Computed values

formula, space group, case, method, remark, result, measured
K2Y3BO4N2, "R-3m, No. 166", -, DD-r2SCANH with spin-orbit coupling, -, minimum direct energy gap less the fundamental gap with the dielectric-dependent hybrid DD-r²SCANH 0.19 eV, -
Ti3Re23Si3, R3m, -, r²SCAN, -, net magnetization 0.00 μB/atom, -
ZnBeTe2 (130), "Pmc21, No. 26", -, r²SCAN, -, surface energy 0.31 J m⁻², -
Pt5Cd2AlSi7, Cmm2, -, r²SCAN, -, shear modulus G 45 GPa; Young's modulus E 122 GPa, -
Mg4CdZnTe2Se4, "P21, No. 4", -, r2SCAN+rVV10, -, bulk modulus B 49 GPa, -
Cd3Al2Sn3As8 (111), "P-42m, No. 111", -, r2SCAN+rVV10, may be polar, surface energy 0.78 J m⁻², -
Ti5N4 (-221), "P-1, No. 2", -, r²SCAN, -, surface energy 1.72 J m⁻², -
Ga3F8, "Cc, No. 9", -, r²SCAN, -, net magnetization 0.00 μB/atom, -
Rb2Ga2Se3, "C2/m, No. 12", -, r2SCAN+rVV10, -, V/N 29.4 Å^3/atom, -
ScTaGe4 (100), "Amm2, No. 38", -, r²SCAN, "on (100), next to Ge and Ta", dissociative chemisorption energy of H2 with fragments on neighbouring sites at the r²SCAN level -0.24 eV, -
Cs2BeSiTe2Se2, "C2, No. 5", -, r²SCAN, -, shear modulus G 6 GPa; Young's modulus E 16 GPa, -
Ir2GaAl (210), "Fm-3m, No. 225", -, r²SCAN, -, electron work function 4.65 eV, -
ZnBe4O5, "Cmc21, No. 36", -, r²SCAN, -, V/N 7.7 Å^3/atom, -
GaReO5, "Pnma, No. 62", -, r²SCAN, -, V/N 21.6 Å^3/atom, -
EuNi2As2 (100), "P4/nmm, No. 129", -, RPBE, "on (100), nearest to Ni", "RPBE activation energy for CO2 dissociation from the gas phase 0.14 eV; dissociation barrier of adsorbed CO2 (RPBE) 0.78 eV; transition-state energy E_TS for dissociative adsorption of CO2 with the RPBE functional 0.14 eV; final-state energy E_FS for CO2 dissociation (adjacent fragments, RPBE) -0.23 eV", -
SmNi3Ge3, I4/mmm, -, r²SCAN, -, bulk modulus B 136 GPa, -
Sb3O4F7, "P21/m, No. 11", -, r2SCAN+rVV10, -, V/N 13.7 Å^3/atom, -
TiS (titanium monosulfide), "Pmmn, No. 59", -, r2SCAN+rVV10, -, bulk modulus B 138 GPa, -
Ta15SnGeC14, "P21/m, No. 11", -, r²SCAN, -, E_form -0.62 eV per atom, -
RbClO4 (rubidium perchlorate), "I41/amd, No. 141", -, r2SCAN+rVV10, -, E_form -0.78 eV per atom, RbClO4 (Pnma): formation enthalpy -434.4 kJ/mol (298.15 K)
Li3Zn4GaAl2Si10S10, "C2/m, No. 12", -, r2SCAN+rVV10, -, E_form -0.78 eV per atom, -
AlB31N32, P-43m, -, HSE, -, theoretical bandgap energy 5.67 eV, -
MoOs3Al2, "P-3m1, No. 164", -, r²SCAN, -, spin polarization of the current (negative for minority spin) 0.00 %; smallest principal plasma frequency 1.89 eV; plasma frequency maximized over polarization directions 1.91 eV; ρλ product 47.4 10⁻¹⁶ Ω m²; ρ × λ (best axis) 47.1 10⁻¹⁶ Ω m²; ρ × λ (worst-case axis) 48.2 10⁻¹⁶ Ω m², -
Gd2Bi4O9, "I4/m, No. 87", -, r²SCAN, -, crystallographic density D_x 7.65 g/cm³; signed distance to the hull of all other phases (positive above) 34 meV per atom; cohesive energy 4.95 eV per atom, -
Hf6InN, "R-3, No. 148", -, r²SCAN, -, V/N 19.6 Å^3/atom, -
MgNi3Cu2, "R3m, No. 160", -, r²SCAN, the magnetic order is undecided, maximum on-site magnetic moment 0.22 Bohr magnetons; μ_0M_s 0.10 T; Fermi-level spin polarization magnitude 28 %; energetic preference for ferromagnetism over the lowest-lying alternative ordering 2 meV per magnetic atom, -
Sc2PN, P63/mmc, -, r²SCAN, -, net magnetization 0.00 μB/atom, -
NdThNi4 (20-23), "P6/mmm, No. 191", spin-restricted, GGA-PBEsol, -, surface energy 1.46 J m⁻², -
SrMg6Al6Ti2O20, "R-3, No. 148", -, r2SCAN+U, -, signed distance to the hull of all other phases (positive above) 76 meV per atom, -
Sr2SnGeO6, I4/m, -, r²SCAN, -, crystallographic density D_x 6.35 g/cm³; signed distance to the hull of all other phases (positive above) 45 meV per atom; cohesive energy 5.23 eV per atom, -
Ta16InSe7 (001), "P4mm, No. 99", slab: large, RPBE, relaxed again to a c axis 27% longer than its try's, hydrogen adsorption energy calculated with the RPBE functional 0.18 eV; nitrogen adsorption energy calculated with the RPBE functional -1.32 eV; RPBE adsorption energy of H relative to that of N 1.51 eV, -
CsHf2Ti4GaSi9Te2, "P-4m2, No. 115", -, r²SCAN, -, crystallographic density D_x 6.09 g/cm³; signed distance to the hull of all other phases (positive above) 73 meV per atom; cohesive energy 4.93 eV per atom; total DOS at the Fermi energy 0.19 per eV per atom, -